Calculated properties

cubic Ba4Bi3 (I-43d) / r²SCAN+rVV10 / mass per unit volume 6.57 g/cm³ / energy above the convex hull of competing phases 22 meV atom⁻¹ / E_coh 3.53 eV/atom / DOS at E_F 1.05 per eV per atom
rhombohedral Bi2Br3Cl3 (R32) / r²SCAN+rVV10 / mass per unit volume 5.09 g/cm³ / energy above the convex hull of competing phases 28 meV atom⁻¹ / E_coh 2.67 eV/atom